First-principles data

| Compound | Space group | Case | Method | Remark | Isotropic ¹⁷O HFCC [MHz] | Anisotropic part b of the ¹⁷O hyperfine interaction (A∥ = a_iso + 2b) [MHz] | CQ(¹⁷O) [MHz] | Voronoi spin population of the atom [electrons] |
|---|---|---|---|---|---|---|---|---|
| orthorhombic hafnium dioxide (HfO₂) | Pca2₁, no. 29 | pair made of Hf-site Si and a missing O atom, charge -3, spin 1/2, on the O site with 3 Hf at a mean 2.10 Å, about C1 symmetry, nucleus: O with 3 Hf at 2.04 to 2.10 Å, 2.89 Å from the atom with the most spin | DD-PBE0 on HSE06 geometries | the electron may be partly the host's own | -6.96 | -3.84 | 1.90 | 0.037 |